Computed values

According to DD-RSH-CAM, Er on Si's site in α-Si3N4 (P31c) (on the 6c site with 4 N neighbours at a mean 1.74 Å) (remark: this charge state isn't settled) has a r<sub>min</sub>(Er–N), charge state q = -3 of 2.10 Å, an off-centre displacement of the Er atom at charge -3 of 0.23 Å, a r<sub>min</sub>(Er–N), charge state q = -5 of 2.11 Å and an off-centre displacement of the Er atom at charge -5 of 0.40 Å.
At the DD-RSH-CAM level, erbium incorporated on the boron sublattice in zincblende BN shows a r<sub>min</sub>(Er–N), charge state q = +1 of 1.93 Å, an off-centre displacement of the Er atom at charge +1 of 0.24 Å, a r<sub>min</sub>(Er–N), charge state q = 0 of 1.95 Å and an off-centre displacement of the Er atom at charge 0 of 0.03 Å.